Simulation summary

At the r²SCAN + T-matrix and Boltzmann transport level, B incorporated on the C sublattice in 4H-silicon carbide [P63mc, no. 186] (orientation-averaged, quasicubic carbon position in the 4H lattice, uncharged, 1 unpaired e⁻, defect conc. 1 x 10^20 cm^-3) (remark: this method missed its lab check; leaves out scattering by the defect's spin or reorientation; rough, as its electronic state depends on the k-points; the force constants are rough) shows a LTC at 300 K with the defect modelled solely by its mass difference ΔM of 428 W/mK and a lattice thermal conductivity at 300 K with defect scattering from force-constant changes only of 212 W/mK.
According to scalar-relativistic r²SCAN, an isolated pair of neutral Ni and Cs atoms (lowest electronic state found, spin-unrestricted) has a ⟨S^2⟩ at 1.3 Å separation of 0.75, a ⟨S^2⟩ at 1.4 Å separation of 0.75, a ⟨S^2⟩ at 1.5 Å separation of 0.75, a ⟨S^2⟩ at 1.6 Å separation of 0.75, a ⟨S^2⟩ at 1.8 Å separation of 0.76 and a ⟨S^2⟩ at 2 Å separation of 0.76.